When Ti(NH)F3* dissociation to Ti(NH)F2* + F* on the TiN(100) surface exposing both N and Ti is calculated with r²SCAN+rVV10//rev-vdW-DF2 (remark: the same calculation in rev-vdW-DF2 missed its lab check), the forward barrier E_a,fwd, referenced to the adsorbed reactant is 1.81 eV.
We ran r²SCAN+rVV10 on r²SCAN geometries on magnesium interstitial in amorphous InGaZnO4 (midgap Fermi level) (remark: not checked against measurements; a learned potential made the glass) and found that its equilibrium charge state is 2 e.
We ran HSE06 (partly with r²SCAN force constants) + T-matrix and Boltzmann transport on a F-on-Sb substitution (FSb) in zinc-blende GaSb in F-43m (charge state 0, off-center F resembling a vacancy-interstitial pair, defect density 1e20 cm⁻³) (remark: the same calculation in r2SCAN missed its lab check; from a small supercell, whose images affect the defect strongly) and found that its mode-averaged phonon scattering rate at 0.5 THz due solely to defect-induced mass disorder is 0.033 ns⁻¹, its mode-averaged phonon scattering rate at 1 THz due solely to defect-induced mass disorder is 0.57 ns⁻¹, its mode-averaged phonon scattering rate at 1.5 THz due solely to defect-induced mass disorder is 4.8 ns⁻¹, its mode-averaged phonon scattering rate at 2 THz due solely to defect-induced mass disorder is 22 ns⁻¹ and its mode-averaged phonon scattering rate at 3 THz due solely to defect-induced mass disorder is 51 ns⁻¹.
When the aqueous cleavage of the Si-O bond of Si(OH)3-OPO(OH)2 (a cluster model of phosphosilicate glass) by H3PO4 (3 further explicit waters, etchant at 1 mol/L, an alternative to the lowest path found, associative path) is calculated with r²SCAN-D4/SMD//B3LYP-D4 (remark: this method missed its lab check), the maximum Gibbs energy rise from the reactants or any minimum to a later transition state at 25 °C is 40.4 kJ/mol.
When the etch step *WCl4 + *Cl → WCl5(g) (the W is an adatom, and takes Cl from the terrace) on W(110) with a terrace Cl density of 3.5 per nm² (1.13 nm^2 surface supercell) is calculated with r²SCAN+rVV10 (remark: not checked against measurements; the open-shell product is less sure), the maximum energy climb along the path through desorption, from any state to a later one is 6.94 eV.
When the aqueous equilibrium [AsCl(OH)2] + Cl⁻ + H⁺ ⇌ [AsCl2(OH)] + H2O is calculated with ωB97M-V/C-PCM//B3LYP-D4 with no outer waters and a literature proton hydration energy (remark: not checked against measurements, and ωB97M-V/SMD's mean absolute error on binding constants is 8.1 log units), the decimal logarithm of the equilibrium constant K at 25 °C is -3.4.
When the reaction OH(surface) + 1/2 F2(g) → F(surface) + 1/2 O2(g) + 1/2 H2(g) on hydroxylated wurtzite ZnO(0001) (5.6 bridging OH/nm²) with 0.9 OH/nm² exchanged for F (1.08 nm^2 surface supercell) is calculated with rev-vdW-DF2//r²SCAN+rVV10 (remark: not checked against measurements; the polar slab has an unscreened field), the average reaction energy from zero to this coverage is -0.66 eV.
When an isolated pair of neutral Co and Ru atoms (lowest electronic state found, spin-unrestricted) is calculated with scalar-relativistic Hartree-Fock (remark: unlike r2SCAN's), the difference between the numbers of majority- and minority-spin electrons at 1.4 Å is 3, the difference between the numbers of majority- and minority-spin electrons at 1.6 Å is 5, the difference between the numbers of majority- and minority-spin electrons at 1.8 Å is 7 and the difference between the numbers of majority- and minority-spin electrons at 2 Å is 7.
When the bond-breaking step SiH4* → SiH3* + hydrogen adatom on molybdenum (110) with a preadsorbed (CH3)3CN density of 1.7 nm⁻² (cell cross-section 1.75 nm^2) is calculated with rev-vdW-DF2 (remark: this method missed its lab check on clean surfaces' barriers; no saddle was found on the path), the barrier along the proposed path, relative to the gas-phase reactant is -2.58 eV.
When the gas-phase ion-pair formation e⁻ + nPrOH → C2H5⁻ + CH2OH⁺ + e⁻ (parent molecule: 1-propanol) is calculated with ωB97M-V//ωB97X-D3(BJ) (remark: not checked against measurements), the thermochemical onset at 0 K is 11.33 eV.
We ran B2GP-PLYP-D3(BJ)//ωB97X-D3(BJ) on F atom elimination from SnF(OH)2 upon gas-phase electron capture to leave the Sn(OH)2⁻ anion (remark: not checked against measurements) and found that its thermochemical onset at 0 K is 2.30 eV.
We ran CCSD(T)//ωB97X-D3(BJ) on dissociative electron attachment to gas-phase TeCl4 yielding Cl⁻ and TeCl3 (remark: not checked against measurements) and found that its thermochemical onset at 0 K is -1.01 eV.